Computed values

Task: estimate the LDA result for AgSn5(010) surface (Cmmm, no. 65) (14.7 Å film).
Answer: WF 4.31 eV

Q: What does BEEF-vdW give for the (11-20) surface of Sc2PBi (R-3m) (7.6 Å film)?
A: The WF is 4.27 eV.

Q: What does LDA give for the (100) surface of MgIrP (Pnma) (6.4 Å film)?
A: The WF is 4.38 eV.

Q: What does AM05 give for a slab cut parallel to the (001) plane of MgYPd (about 13 Å thick (on the ordered crystal's own axes))?
A: The WF is 2.41 eV.